First-principles data

| formula | symmetry | case | functional | remark | Seebeck coefficient at 600 K (doping 1e+18 per cm³) [μV/K] | Seebeck coefficient at 600 K (doping 1e+19 per cm³) [μV/K] | Seebeck coefficient at 600 K (doping 1e+20 per cm³) [μV/K] | Seebeck coefficient at 600 K (doping 1e+21 per cm³) [μV/K] |
|---|---|---|---|---|---|---|---|---|
| monoclinic lanthanum bismuth oxide (La<sub>3</sub>BiO<sub>3</sub>) | C2/m | conduction electrons | r²SCAN+SOC | The undoped crystal's own electrons and holes change the coefficient by 10 μV/K or more up to 10¹⁸ per cm³ at 600 K and up to 10²⁰ at 900 K, and the second set's often at heavier doping and lower temperature too. Those values, of which some even have their sign reversed, hang on the gap, and on giving electrons and holes the same relaxation time. r2SCAN usually makes a gap too narrow. HSE06 gives these bands a gap of 0.89 eV | -301 | -524 | -335 | -157 |
| orthorhombic Cu<sub>3</sub>TaSe<sub>2</sub>S<sub>2</sub> | Cmm2 | conduction electrons | r²SCAN+SOC | - | -710 | -512 | -315 | -126 |
| tetragonal neodymium iridium silicide (NdIrSi<sub>3</sub>) | I4mm | conduction electrons | r²SCAN+SOC | The undoped crystal's own electrons and holes change the coefficient by 10 μV/K or more up to 10²¹ per cm³ at 300 K, up to 10²¹ at 600 K and up to 10²¹ at 900 K, and the second set's often at heavier doping and lower temperature too. Those values, of which some even have their sign reversed, hang on the overlap, and on giving electrons and holes the same relaxation time. In the DFT code and without spin-orbit coupling, HSE06 gives these bands no gap | 4 | 4 | 3 | 2 |
| Ti2ReB2 | P4/mbm | electrons | r²SCAN+SOC | The undoped crystal's own electrons and holes change the coefficient by 10 μV/K or more up to 10²¹ per cm³ at 300 K, up to 10²¹ at 600 K and up to 10²¹ at 900 K, and the second set's often at heavier doping and lower temperature too. Those values, of which some even have their sign reversed, hang on the overlap, and on giving electrons and holes the same relaxation time. r2SCAN can close a real gap. HSE06 gives these bands no gap | 6 | 6 | 6 | 3 |